First-principles data

Within r2SCAN on r2SCAN+rVV10 geometries, a vacuum-separated Hf0.5Zr0.5O2 (001) slab containing 6 cation layers and constructed from the monoclinic structure (space group P21/c) (Hf/Zr in alternate layers, double-sided adsorption, 2 HF per side, cell area 27 Å²) (remark: not checked against measurements; sensitive to the arrangement of H) is found to have an absolute difference in E_vac between the top and bottom surfaces of 0.47 eV.